Calculated properties

Calculations on Rh4NiAuZn6 in I4/mmm with MACE-MPA-0 (machine-learned potential) yield a formation energy of -0.35 eV/atom.
Calculations on PdPtSi2 in P4mm with RPA@r²SCAN yield a formation energy of -0.50 eV/atom.
With OFR2, we obtain for BaZnGa2Ge in C2 (remark: doubtful: it includes the strain energy of another functional's geometry) a formation energy of -0.42 eV/atom.
With LDA, we obtain for Sn3PbO8 in Pm (+2% biaxial strain in the (001) plane, other dimensions held) a computed smallest direct gap of 0.468 eV.
With GGA-PBEsol, we obtain for Cd5HgS3TeSe2 in Cm (-2.4% (001) biaxial strain) an energy relative to the unstrained cell of 7.015 meV/atom and a mean in-plane stress, positive in tension of -1.619 GPa.
With rev-vdW-DF2, we obtain for ZrP2O6Cl2 in P-3m1 a shear modulus (Hill average) of 32.63 GPa, a Young's modulus (Hill average) of 78.73 GPa, an elastic constant C11 of 146.0 GPa, an elastic constant C12 of 53.16 GPa and an elastic constant C13 of 20.21 GPa.
Calculations on Cs3Rb2CuBiSb in R3m with HSE yield a computed band gap of 1.22 eV.
When unstrained ZnSiP2 (I-42d) is measured, the electron mass is 0.4 m_e (single crystal). With GGA-PBEsol, we obtain for chalcopyrite-type ZnSiP2 (+1.6% biaxial strain in (001), no Poisson relaxation) a mean electron effective mass of 0.36 m_e.
Calculations on Ag3HfF7 in Cm (-1.2% uniaxial strain parallel to [100]) with GGA-PBEsol yield an energy relative to the unstrained cell of 0.248 meV/atom and a uniaxial stress, positive in tension of -0.507 GPa.
With LDA, we obtain for ZrMo3S8 in Imm2 (-2% biaxial strain in the (010) plane) a computed band gap of 0.00 eV.
Calculations on La2CoIr3B4C2 in P42/nnm with BEEF-vdW (remark: doubtful: it includes the strain energy of another functional's geometry) yield an energy relative to the C222 order of 1.247 meV/atom.
Calculations on C6H10S2 in P21/c (+1.5% (001) biaxial strain) with LDA yield a hole mass (harmonic mean over directions) of 1.562 m_e.